r2SCAN gives oxygen interstitial close to the SiO2/Si3N4 interface (5.8 Å from interface 1 on the a-SiO2 side, q = 0: 1 O + 1 Si neighbours, q = -2: 2 Si neighbours) (remark: one site in one model; shallow levels aren't counted; the defect moves or rebonds away from this site; its depth differs with its charge) a Fermi-level-independent charge state in the band gap of amorphous Si3N4 of -2 e.